DFT results

DFT (PBEsol) gives Ta diffusion along the Σ3(111)[1-10] symmetric tilt GB in fcc Rh (remark: the same calculation in r2SCAN missed its lab check) a migration energy of the substitutional tantalum–rhodium vacancy complex along [1-10] of 2.02 eV and a migration energy of the substitutional tantalum–rhodium vacancy complex along [11-2] of 2.02 eV.
DFT (r2SCAN) gives Ta diffusion along the Rh(111)/N-terminated TiN(111) coincidence interface (16:13 lattice match, 13.9° rotation, strains of -0.4% and -0.4% in TiN) (remark: this method missed its lab check; an idealized interface) a migration energy of the substitutional tantalum–rhodium vacancy complex along [-101] of 2.37 eV and a migration energy of the substitutional tantalum–rhodium vacancy complex along [1-21] of 2.37 eV.